Simulation summary

formula & symmetry & case & theory & remark & result & experiment \\
\hline
Ba1 La1 Nb2 O6 & No. 123 & - & optPBE-vdW & - & density of states N(E) averaged over approximately E$_F$ ± 0.2 eV 0.389 states/eV per atom & - \\
As2 Si1 Sr1 & No. 122 & - & HLE16 & - & m$_e$* 0.49 m₀ & - \\
B2 RhAl & - & -2% uniaxial deformation along [110] & r2SCAN meta-GGA & without LO-TO splitting & highest-frequency Γ mode without LO–TO splitting 311 1/cm & - \\
As3 In7 P2 Sb2 & No. 160 & -2.25% uniaxial deformation along [1$\bar{1}$00] & HSE06 hybrid DFT & - & ΔE vs. the undeformed cell 3.902 meV atom⁻¹; uniaxial stress (tension positive) -1.767 GPa & - \\
Mg2 Pb5 S5 Se2 & No. 160 & - & SCAN+rVV10 & doubtful: it includes the strain energy of another functional's geometry & enthalpy of formation -0.8 eV/atom & - \\
Se1 Sr1 & No. 160 & lattice fixed to that of SrS & rSCAN & - & calculated band-gap energy 2.5 eV & unstrained Se1 Sr1 (NaCl type, Fm-3m): band gap 3.81 eV (single crystal, 2 K, indirect, X conduction band to Gamma valence band) \\
Ge2SSeTe2 & C2 & constrained to the Sn2SSeTe2 lattice & HSE06 hybrid DFT & - & calculated band-gap energy 1.1 eV & - \\
ordered CdSe$_{0.6}$Te$_{0.4}$ & No. 44 & (010) in-plane biaxial strain of -1.6% & HSE06 hybrid DFT & - & mean atomic volume 31 Å3/atom & - \\
Al2 As3 P1 Sr3 & No. 5 & -2.4% uniaxial deformation along [100] & DFT (PBEsol) & - & mean atomic volume 25 Å3/atom & - \\
Au1 O2 Sr1 & No. 12 & - & DFT-LDA & - & enthalpy of formation -1.7 eV/atom & - \\
C3 Hf2 Nb1 & No. 164 & - & WC & doubtful: it includes the strain energy of another functional's geometry & enthalpy of formation -1.0 eV/atom & - \\
Co1 Nb1 Si1 & No. 216 & [111] axis strained by +4.5%, remaining dimensions unchanged & DFT (PBEsol) & - & ΔE vs. the undeformed cell 29.03 meV atom⁻¹; uniaxial stress (tension positive) 14.13 GPa & - \\
In1 Ta1 Ti2 & No. 123 & - & HSE06 hybrid DFT & doubtful: it includes the strain energy of another functional's geometry & enthalpy of formation -0.2 eV/atom & - \\
Al6 Cu1 La2 Zn1 & No. 99 & - & DFT (PBEsol) & - & mean atomic volume 19 Å3/atom & - \\
C4 Mo1 Si2 Ti1 & No. 156 & - & vdW-DF2 & - & calculated band-gap energy 0.0 eV & - \\
Nb2 Pd1 & No. 129 & 2 GPa & r2SCAN meta-GGA & - & density of states N(E) averaged over approximately E$_F$ ± 0.2 eV 0.774 states/eV per atom & - \\
Al2 Ba1 O7 Sb2 & No. 155 & -1.2% uniaxial deformation along [11$\bar{2}$0] & r2SCAN meta-GGA & without LO-TO splitting & highest-frequency Γ mode without LO–TO splitting 994 1/cm & - \\
Au1 Ga1 & No. 194 & - & HSE06 hybrid DFT & - & frequency of the lowest Γ-point optical mode (negative values denote imaginary frequencies) 51.08 1/cm & - \\
Ca2 S1 Se2 Sr1 & No. 71 & - & vdW-DF-cx & - & mean atomic volume 26 Å3/atom & - \\
ordered Ga$_2$S$_2$Te$_{0.5}$Se$_{0.5}$ & No. 44 & - & DFT (PBEsol) & - & K$_0$ 28 GPa & - \\
Y2NiAuC & P4/mmm & - & DFT (PBEsol) & - & bulk resistivity at room temperature 25 μΩ·cm & - \\
La1 Na1 Sr2 Te4 & No. 10 & - & PET-OMAD-S (machine-learned potential) & - & modulus of rigidity (Hill average) 17.23 GPa; polycrystalline Young's modulus (Hill) 44.05 GPa; Poisson's ratio (Voigt–Reuss–Hill average) 0.278; longitudinal sound velocity v$_l$ (polycrystalline) 3.321 km s⁻¹; S-wave velocity of the polycrystalline material 1.841 km s⁻¹; Debye temperature from elastic constants 187.4 K & - \\
Sr4ZnCd & Cmmm & - & HSE06 hybrid DFT & - & enthalpy of formation -0.2 eV/atom & - \\
Al3PAs2 & P3m1 & +2% uniaxial strain along [1-100] & SCAN & - & calculated minimum direct band gap 2.519 eV & - \\
Cu1 Ga2 La1 & No. 166 & - & PET-OMAD-S (machine-learned potential) & - & mean atomic volume 20 Å3/atom & - \\
C3 Mg1 N6 Zn2 & No. 12 & - & DFT (PBEsol) & doubtful: it relaxed to a cell whose proportions differ from the given one's by over 8% & K$_0$ 116 GPa & - \\
Ti2Ni & I4/mmm & - & DFT (PBEsol) & - & phonon-limited basal-plane resistivity at 300 K 17.35 μΩ·cm; phonon-limited resistivity along the c axis at 300 K 21.66 μΩ·cm; dimensionless electron–phonon coupling λ$_{el}$-ph 0.341; mean free path of electrons at 300 K 6.267 nm & - \\
Cs2TlVSe4 & I-42m & -2.25% uniaxial strain along [110], other dimensions held & DFT (PBEsol) & - & ΔE vs. the undeformed cell 1.206 meV atom⁻¹; uniaxial stress (tension positive) -0.515 GPa & - \\
Au1 Mg1 Sb1 & No. 216 & - & PET-OMat-S (machine-learned potential) & without LO-TO splitting & highest-frequency Γ mode without LO–TO splitting 174 1/cm & - \\
S7 Se3 Sn3 Ti2 & No. 156 & +0.75% uniaxial deformation along [11$\bar{2}$0] & PET-OMAD-S+D3(BJ) (machine-learned potential) & doubtful & ΔE vs. the undeformed cell 0.438 meV atom⁻¹; uniaxial stress (tension positive) 0.890 GPa & - \\
Y2SeO5 & Aem2 & - & r²SCAN+D3(BJ) & - & frequency of the lowest Γ-point optical mode (negative values denote imaginary frequencies) -88.28 1/cm & - \\
RbCsPtF6 & P312 & - & HSE06 hybrid DFT & - & frequency of the lowest Γ-point optical mode (negative values denote imaginary frequencies) -40.20 1/cm & - \\